First-principles data

Task: estimate the r2SCAN meta-GGA result for the point defect Ga_Al (13-fold site) in Ti6Ir7Al16 (Fm-3m, #225) (site fraction 1/16).
Answer: lattice parameter a 12.08 angstrom, average distance from the dopant site to its 13 nearest neighbors 2.852 angstrom and volume change per atom 0.059 %

Task: estimate the HSE06 hybrid DFT result for Ta2W4CN5 (P3m1).
Answer: N(E) within ~0.4 eV of EF 0.282 states/eV per atom

Task: estimate the rev-vdW-DF2 result for Hf2ZrSnSe3S5 (P1, #1).
Answer: formation energy from the elements -1.25 eV/atom

Task: estimate the DFT (PBEsol) result for B-V2O5 (C2/c, #15) (remark: doubtful).
Answer: CBM effective mass 1.21 m_0

Task: estimate the HSE06 hybrid DFT result for a (010) slab of CuAlSTe (Cc, #9) (slab thickness = 4.0 Å).
Answer: mean nearest-neighbour (NN) spacing 2.364 angstrom, separation of the film's two opposite outermost atomic planes 3.245 angstrom and minimum interatomic distance 2.225 angstrom

Q: What does DFT (PBEsol) give for Mo8IrRuPt4Ni2 (Imm2, #44)?
A: The atomic volume is 14.3 Å³ per atom.

Task: estimate the r2SCAN meta-GGA result for the point defect V_As^0 (site 2 of 2) in ordered GaAs0.4Sb0.6 (Cm, #8) (30-atom host supercell, chemical potentials taken from the elemental phases) (remark: doubtful).
Answer: formation enthalpy 3.31 eV

Task: estimate the DFT (PBEsol) result for the point defect Au_Cu in MgLaCu2Si2 (C2/m, #12) (site fraction 1/8).
Answer: N(E) within ~0.4 eV of EF 0.355 states/eV per atom

Q: What does PET-OMat-S (machine-learned potential) give for a (100) slab of Ca2NbN3 (C2/c, #15) (slab thickness = 9.2 Å)?
A: The surface energy per unit area is 1.15 J m-2.

Task: estimate the r2SCAN+SOC result for a (101) slab of Nb2Cu (I4/mcm, #140) (slab thickness = 13.3 Å).
Answer: surface energy per unit area 2.46 J m-2

Q: What does r2SCAN+SOC give for a (110) slab of Mg4ZrAg5 (P4/mmm, #123) (slab thickness = 4.5 Å) (remark: doubtful: it includes the strain energy of another functional's geometry)?
A: The surface energy per unit area is 1.04 J m-2.

Q: What does r2SCAN meta-GGA give for a neutral H interstitial in Sr4BiBr5 (C2/m) (30-atom cell, from the pure elements) (remark: doubtful)?
A: The formation enthalpy is 0.97 eV.

Task: estimate the r2SCAN+SOC result for a (110) slab of MoRh (P4/mmm, #123) (slab thickness = 11.5 Å).
Answer: WF 4.47 eV

Task: estimate the DFT (PBEsol) result for Zr3MoAl2N2 (P3m1, #156).
Answer: compression modulus 159 GPa

Q: What does r2SCAN+rVV10 give for a (001) slab of Rb2Te5 (C2/m, #12) (slab thickness = 5.1 Å)?
A: The surface energy per unit area is 0.25 J m-2.

Q: What does BEEF-vdW give for Hf3ZrCo4Ni4In4 (P-43m) (remark: doubtful)?
A: The atomic volume is 15.6 Å³ per atom.